According to DFT (r2SCAN), O7Sc2Ti2 (space group C2/m) (remark: doubtful: two programs disagree under PBEsol) has a mean lattice thermal conductivity at 300 K of 7.204 W/(m K) and a mean lattice thermal conductivity at 300 K with a single isotope of each element of 7.215 W/(m K).

At the PBE0-1/3 level, Al2InNP2 (space group Imm2) (ε_biax = +3% in the (001) plane, all other strains zero) shows a theoretical band gap of 2.7 eV.

According to PET-OMAD-S (machine-learned potential), Al2InP3 (space group P6322) (biaxially strained by -1.2% in the (10-10) plane) has a lowest optical phonon at the zone centre (negative if imaginary) of 58.94 cm⁻¹.

According to PBEsol+DMFT, CoCu5 (space group Cmmm) (fixed PdCu5 cell) has a largest lasting moment of a d shell in the paramagnet of 1.429 μB, a largest instantaneous moment of a d shell of 1.755 μB and a mass enhancement of the quasiparticles of 5.327.

At the PET-OMat-S (machine-learned potential) level, Ca2FeO3 (space group Immm) shows a bulk modulus of 87 GPa.

At the DFT (PBEsol) level, AgAs2Ga3Se2 (space group P-4m2) (biaxially strained by +2.4% in the (110) plane) shows a theoretical band gap of 0.0 eV.

At the r2SCAN+D3(BJ) level, Bi4Se4IBr2Cl (space group Cm) shows a density of 6.208 g/cm³, a mean distance to the nearest neighbour of 2.894 Å, a lattice constant a of 12.96 Å, a lattice constant b of 8.287 Å, a lattice constant c of 9.720 Å and a β of the conventional cell of 130.9 °.

According to DFT (r2SCAN), Co4PdPt (space group F-43m) has a theoretical band gap of 0.0 eV.

According to WC, As2BaCu2 (space group P4/mmm) has a density of states within about 0.2 eV of the Fermi level of 0.415 states/eV per atom.

According to DFT (LDA), Pt3S2Se3Te (space group Cm) (-2% uniaxial strain parallel to [010]) has a density of states within about 0.2 eV of the Fermi level of 0.152 states/eV per atom.

At the DFT (r2SCAN) level, Ru3V2Zn (space group P4/mmm) (-2.4% uniaxial strain parallel to [001]) shows a density of states within about 0.2 eV of the Fermi level of 0.629 states/eV per atom, an energy relative to the unstrained cell of 6.616 meV/atom and a uniaxial stress, positive in tension of -6.720 GPa.

At the DFT (PBEsol) level, BaLa2Zn2 (space group Cmmm) shows a theoretical band gap of 0.0 eV.

At the BLYP+D3 level, ordered Mg0.75Hg0.25O (space group Pmmm) shows a hole mass (harmonic mean over directions) of 1.082 m_e.

According to DFT (PBEsol), Al3InLa (space group I4mm) has a lowest optical phonon at the zone centre (negative if imaginary) of 64.59 cm⁻¹.

According to r2SCAN+SOC, Cs2Na3H5 (space group C2/m) (remark: doubtful) has a hole mass (harmonic mean over directions) of 1.599 m_e.

At the DFT (r2SCAN) level, SrAsH (space group R3m) shows a density of 4.040 g/cm³, a mean distance to the nearest neighbour of 1.947 Å, a lattice constant a of 4.767 Å, a lattice constant c of 10.25 Å and a mean distance from the As site to its first shell of neighbours of 1.541 Å.

At the DFT (PBEsol) level, In2SSeTe (space group Cm) shows a formation energy of -0.4 eV per atom.

At the hybrid DFT (HSE06) level, Ag2Se3Si (space group P21/c) (-3.6% uniaxial strain parallel to [010]) shows a volume of 25 Å³ per atom.

According to DFT (PBEsol), CuLuO2 (space group P63/mmc) has a formation energy of -2.4 eV per atom.

According to HISS+SOC, Ba2CuGe6Ni (space group Amm2) has a density of states within about 0.2 eV of the Fermi level of 0.261 states/eV per atom.

At the BLYP level, ordered Mg0.5Cd0.25Zn0.25O (space group P-4m2) (+1% uniaxial strain parallel to [001]) shows an energy relative to the unstrained cell of 0.206 meV/atom and a uniaxial stress, positive in tension of 0.568 GPa.

According to DFT (PBEsol), F6InRbSn (space group P1) has a density of 4.408 g/cm³, a mean distance to the nearest neighbour of 2.170 Å, a lattice constant b of 5.967 Å, a lattice constant c of 6.001 Å and a mean distance from the In site to its 6 nearest neighbours of 2.094 Å.

According to hybrid DFT (HSE06), CoCuPt (space group Imm2) has a density of states within about 0.2 eV of the Fermi level of 0.263 states/eV per atom, a spin polarisation near the Fermi level of -15.01 % and a largest spin moment on one atom of 2.462 μB.

At the DFT (PBEsol) level, antiperovskite Co3CuN shows a density of states within about 0.2 eV of the Fermi level of 1.309 states/eV per atom, a spin polarisation near the Fermi level of -65.29 %, a shear modulus (Hill average) of 105.9 GPa, a Young's modulus (Hill average) of 276.0 GPa, an elastic constant C11 of 441.8 GPa and an elastic constant C12 of 129.3 GPa.

At the HISS+SOC level, CMgY3 (space group Pm-3m) shows a volume of 25 Å³ per atom.

According to DFT (r2SCAN), In2Ga3P3As2 (space group R3m) (remark: without LO-TO splitting) has a highest zone-center phonon of 369 cm⁻¹.

At the PET-MAD-S 1.6 (machine-learned potential) level, NaZnSb (space group P-6m2) shows a bulk modulus of 32 GPa.

At the hybrid DFT (HSE06) level, CdHg2Mn2O5 (space group R3m) shows a theoretical band gap of 0.0 eV.

According to DFT (LDA), BeS2Zn (space group Pmn21) has a volume of 16 Å³ per atom.

According to DFT (PBEsol), HfMoPdTi (space group P4mm) has a density of states within about 0.2 eV of the Fermi level of 0.653 states/eV per atom, a mean Fermi velocity of 3.690 10⁵ m/s, a shear modulus (Hill average) of 60.41 GPa, a Young's modulus (Hill average) of 162.4 GPa, an elastic constant C11 of 269.0 GPa and an elastic constant C12 of 134.8 GPa.

At the TASK level, AlNbO4 (space group Pnc2) shows a theoretical smallest direct gap of 4.177 eV.

According to optB86b-vdW, CaIn3Sc2 (space group P4/mmm) has a density of states within about 0.2 eV of the Fermi level of 0.775 states/eV per atom.